Calculated properties

transition state of the gas-phase silylation Ir(MeCp)(chd) + SiH4 → Ir(SiH3)(chd) + MeCpH, singlet path; MeCpH: 1-methylcyclopentadiene, chd: 1,3-cyclohexadiene by ωB97X-D3(BJ) -> unsigned imaginary frequency ν_i 739 cm-1, Ir···H separation in the additional bonding contact between the reactants 1.66 angstrom, Ir-H Mayer bond order (extra bond between the reactants) 0.54, Hirshfeld charge of the first reactant fragment 0.14 e
transition state for formation of Ta(SiHCl₂)F₄ and HF from TaF₅ and SiH₂Cl₂ by homogeneous vapor-phase silylation, singlet PES by ωB97X-D3(BJ) -> unsigned imaginary frequency ν_i 250 cm-1, Ta···Cl separation in the additional bonding contact between the reactants 2.69 angstrom, Ta-Cl Mayer bond order (extra bond between the reactants) 0.35, Hirshfeld charge of the first reactant fragment -0.16 e
the transition state of the gas-phase silylation Ir(CH2CHCHCH2)Cp + SiH4 → Ir(CH2CHCHCH2)(SiH3) + CpH, singlet path, step 2 of 2 by ωB97X-D3(BJ) -> unsigned imaginary frequency ν_i 822 cm-1, Ir···H separation in the additional bonding contact between the reactants 1.68 angstrom, Ir-H Mayer bond order (extra bond between the reactants) 0.49, Hirshfeld charge of the first reactant fragment 0.11 e
transition state of the gas-phase silylation Mo(CH2CHCH2)Cp(CO)2 + Si2H6 → Mo(SiH3)Cp(CO)2 + SiH3CH2CHCH2, singlet PES by ωB97X-D3(BJ) -> unsigned imaginary frequency ν_i 363 cm-1, Hirshfeld charge of the first reactant fragment 0.03 e
the transition state of the gas-phase reaction CoCp(CO) + Si(OH)2(OSiH3)2 → CoH(OSi(OH)(OSiH3)2)Cp(CO), singlet path; second reactant: a molecular model of a geminal silanol; surface modeled: silica by ωB97X-D3(BJ) -> unsigned imaginary frequency ν_i 1218 cm-1, Hirshfeld charge of the first reactant fragment 0.19 e
transition state of the gas-phase ligand metathesis of GeCl₄ with Al(C₂H₅)₃ yielding GeCl₃CH₂CH₃ and Al(C₂H₅)₂Cl, singlet PES by ωB97X-D3(BJ) -> unsigned imaginary frequency ν_i 150 cm-1, Hirshfeld charge of the first reactant fragment 0.09 e
transition state of the gas-phase reaction Si(CH3)2(N(CH3)2)2 + SiF(OH)(OSiH3)2 → Si(CH3)2(N(CH3)2)(OSiF(OSiH3)2) + HN(CH3)2, singlet path; second reactant: a molecular model of a silanol beside a fluoride; surface modeled: silica by ωB97X-D3(BJ) -> unsigned imaginary frequency ν_i 88 cm-1, Hirshfeld charge of the first reactant fragment 0.39 e
transition state of the gas-phase reaction Hf(CH3)2Cp2 + cyclo[OSiH2OSiH2] → Hf(OSiH2OSiH2CH3)(CH3)Cp2, singlet path; second reactant: a molecular model of a siloxane ring of two Si; surface modeled: silica by ωB97X-D3(BJ) -> unsigned imaginary frequency ν_i 136 cm-1, Hirshfeld charge of the first reactant fragment -0.01 e